Calculated properties

rev-vdW-DF2 run on SiO2(101) (α-cristobalite, 4.9 single silanols/nm²), band of the bend of OH bonded to Si (mixed with the Si-O stretch of OH bonded to Si; motion of the slab's own bonds; 4 modes per cell) at the reacting site before the step O-H* + SiMe2(NMe2)2 → O-SiMe(NMe2)2* + CH4, in-plane cell area of 1.6 nm² (remark: not checked against measurements) finished: out-of-plane IR intensity per cell = 88 km/mol
rev-vdW-DF2 run on clean Si(001)-2×1, band of the bend of SiH bonded to two Si and Sn (the higher in wavenumber of 2 such; one mode per cell) at the reacting site after the step SiH4(g) → SiH3* + H* (at the two atoms of one dimer (bare Si and bare Sn)), 2.4 nm² cell (remark: not checked against measurements; the product may have lower forms) finished: out-of-plane IR intensity per cell = 0.0 km/mol
r2SCAN+rVV10 run on (0001) surface of β-Si3N4 bearing 6.0 NH2 and 6.0 NH per square nanometer, band of the scissor of CH2 bonded to two C (one mode per cell) at the reacting site after the step N-H* + Si(nPr)Cl3 → N-Si(nPr)Cl2* + HCl, in-plane cell area of 1.5 nm² (remark: not checked against measurements; the product may have lower forms) finished: out-of-plane IR intensity per cell = 0.5 km/mol